Simulation summary

| Crystal | System | Theory | Remark | Closest-approach distance at 1 eV [Å] | Closest-approach distance at 3 eV [Å] | Closest-approach distance at 10 eV [Å] | Closest-approach distance at 30 eV [Å] | Closest-approach distance at 100 eV [Å] |
|---|---|---|---|---|---|---|---|---|
| Li + Ir system (two neutral atoms in free space) | collision: head-on, energy: CM frame, electronic state: lowest found | scalar-relativistic MP2 | not checked against measurements; lacks spin-orbit coupling, which matters here | 1.546 | 1.416 | 1.181 | 0.965 | 0.733 |